Simulation summary

Task: estimate the HSE06 hybrid DFT result for an O vacancy with added H and OH near the interface of GeO2 on Ge(001) (0.4 Å into the amorphous GeO2 from interface 1) (remark: one site in one model; a lower structure may be missing; not checked against measurements).
Answer: binding energy (positive if bound) relative to a free H atom and a free OH radical (charge +2 before and after) 6.38 eV, binding energy (positive if bound) relative to a free H atom and a free OH radical (charge +1 before and after) 5.26 eV, binding energy (positive if bound) relative to a free H atom and a free OH radical (charge 0 before and after) 5.95 eV, binding energy (positive if bound) relative to a free H atom and a free OH radical (Fermi level at the VBM of Ge) 5.95 eV, binding energy (positive if bound) relative to a free H atom and a free OH radical (Fermi level at mid-gap of Ge) 5.95 eV and binding energy (positive if bound) relative to a free H atom and a free OH radical (Fermi level at the CBM of Ge) 5.95 eV

Task: estimate the HSE06 hybrid DFT result for an O vacancy with added H and OH near the interface of SiO2 on Si(001) (model 3) (0.3 Å into the Si from interface 1) (remark: one site in one model; a lower structure may be missing; not checked against measurements).
Answer: binding energy (positive if bound) relative to a free H atom and a free OH radical (charge 0 before and after) 6.40 eV, binding energy (positive if bound) relative to a free H atom and a free OH radical (Fermi level at the VBM of Si) 6.40 eV, binding energy (positive if bound) relative to a free H atom and a free OH radical (Fermi level at mid-gap of Si) 6.40 eV and binding energy (positive if bound) relative to a free H atom and a free OH radical (Fermi level at the CBM of Si) 6.40 eV

Q: What does r2SCAN meta-GGA give for an O vacancy with added H and OH near the interface of SiO2 on the polar faces of 4H-SiC (0.9 Å into the amorphous SiO2 from interface 1, the Si face, (0001), of 4H-SiC against SiO2) (remark: one site in one model; a lower structure may be missing; not checked against measurements)?
A: The binding energy (positive if bound) relative to a free H atom and a free OH radical (charge +2 before and after) is 9.07 eV, the binding energy (positive if bound) relative to a free H atom and a free OH radical (charge +1 before and after) is 8.90 eV, the binding energy (positive if bound) relative to a free H atom and a free OH radical (charge 0 before and after) is 6.59 eV, the binding energy (positive if bound) relative to a free H atom and a free OH radical (Fermi level at the VBM of 4H-SiC) is 8.81 eV, the binding energy (positive if bound) relative to a free H atom and a free OH radical (Fermi level at mid-gap of 4H-SiC) is 7.03 eV and the binding energy (positive if bound) relative to a free H atom and a free OH radical (Fermi level at the CBM of 4H-SiC) is 6.59 eV.